crystal & case & method & remark & alloy formation energy referenced to the corresponding MgCdCl4 and MgCdI4 sheets [meV per atom] \\
\hline
CdMgI3Cl & two-dimensional structure & LDA & doubtful: it includes the strain energy of another functional's geometry & 12.05 \\
Cd2Mg2I5Cl3 & two-dimensional structure & PET-MAD-S 1.6 (machine-learned potential) & - & 7.589 \\